Calculated properties

The (10-1) facet of Ac<sub>4</sub>Ga<sub>2</sub>PN<sub>5</sub> (C2/c) was studied in r²SCAN+rVV10, where its semi-local DFT ionization potential (IP) equals 3.22 eV and its EA (semi-local DFT) equals 1.87 eV.
ScInSe<sub>2</sub> (P6<sub>3</sub>/mmc) (start: r²SCAN) was studied in G0W0 from r²SCAN, where its smallest vertical quasi-particle gap at the G₀W₀ level with an r²SCAN reference equals 1.99 eV and its G₀W₀/r²SCAN gap difference E<sub>g</sub>(direct) − E<sub>g</sub>(fundamental) equals 1.19 eV.
Within r²SCAN+rVV10, Ga<sub>2</sub>SnGeTe<sub>2</sub> (R3m) is found to have a volume per atom of 30 Å³/atom.
Within HSE06, LiBaLaWO<sub>6</sub> (Pc) is found to have a ΔH<sub>f</sub> of -2.8 eV/atom.
Within r2SCAN, RbLaZnTe<sub>3</sub> (Cmcm) is found to have a magnetic moment per atom of 0.0 μB/atom.
SrPt (Fm-3m) was studied in r2SCAN, where its mass density equals 8.21 g/cc, its formation energy ΔE<sub>cp</sub> relative to the most competing phases equals 216 meV per atom and its cohesive energy (E<sub>coh</sub>) equals 4.42 eV/atom.
Within r²SCAN+U, NiMnGe<sub>2</sub>O<sub>6</sub> (R-3) is found to have a ΔH<sub>f</sub> of -1.8 eV/atom.
BaSrBiInS<sub>5</sub> (Cmc2<sub>1</sub>) was studied in HSE06, where its calculated minimum vertical gap between the valence and conduction bands equals 2.81 eV and its calculated SOC-corrected band gap equals 2.09 eV.
Cu<sub>16</sub>Al<sub>16</sub>GeTe<sub>15</sub>S<sub>16</sub> (P1) was studied in B3LYP, where its calculated SOC-corrected band gap equals 1.51 eV, its mass density equals 4.30 g/cc and its formation energy ΔE<sub>cp</sub> relative to the most competing phases equals 67 meV per atom.
Heusler Co<sub>2</sub>ZnGe was studied in r2SCAN, where its K<sub>0</sub> equals 187 GPa.
The (001) surface of BaAgCuSiSe4 (I-4) was studied in r2SCAN (remark: may be polar), where its γ<sub>surf</sub> equals 0.6 J m-2.
Fe<sub>5</sub>Rh<sub>4</sub>Al (Amm2) was studied in r2SCAN, where its largest site-resolved magnetic moment equals 3.41 Bohr magnetons, its μ<sub>0M</sub> equals 1.65 T, its magnitude of the spin polarisation of the Fermi-level density of states equals 34 % and its FM stabilisation energy against the most favourable competing order equals 38 meV per magnetic atom.